Calculated properties

According to PBEsol, CuAg3Nb4O12 (P1) has an average volume per atom of 11.7 Å3/atom.
At the PBEsol level, ordered Mg0.25Cd0.75S (P-43m, no. 215) shows an average volume per atom of 24.2 Å3/atom.
At the PBEsol level, Ag1 Co6 Cu4 Ni1 (Cm, no. 8) shows an average volume per atom of 11.3 Å3/atom.
According to PET-OMat-S (machine-learned potential), Bi1 Sb1 Sr1 Zn1 (I4/mmm, no. 139) has an average volume per atom of 29.2 Å3/atom.
According to rVV10, Pt2 Se10 Sn2 Ti1 (C2/m, no. 12) has an average volume per atom of 24.3 Å3/atom.
According to PBEsol, ordered Y2NiSi1.5Ge0.5 (Cm, no. 8) has an average volume per atom of 18.6 Å3/atom.
At the r²SCAN+SOC level, SrAu2Al2 (I4/mmm) shows an average volume per atom of 21.3 Å3/atom.
At the r²SCAN level, N2 Ti1 Zr2 (C2/m, no. 12) shows an average volume per atom of 13.5 Å3/atom.
At the r²SCAN+rVV10 level, CaRhNiSi2 (I-4m2) shows an average volume per atom of 15.7 Å3/atom.
According to HSE06, O4 Os1 Rb2 (I-42m, no. 121) has an average volume per atom of 25.8 Å3/atom.
According to SOGGA, Rh6SnPb (Cmmm) has an average volume per atom of 15.0 Å3/atom.
According to HSE06, Cr2 Nb5 V1 (C2, no. 5) has an average volume per atom of 15.7 Å3/atom.
At the r²SCAN level, Bi1 Ca2 La1 O6 (R-3, no. 148) shows an average volume per atom of 15.4 Å3/atom.
According to r²SCAN+D3(BJ)-ATM, As3 B2 In2 P1 (Cm, no. 8) has an average volume per atom of 19.5 Å3/atom.
At the r²SCAN level, MgAg2Al2 (P-1) shows an average volume per atom of 17.4 Å3/atom.
At the PBEsol level, Ge1 Li2 Pb1 S3 Se1 (Cm, no. 8) shows an average volume per atom of 21.0 Å3/atom.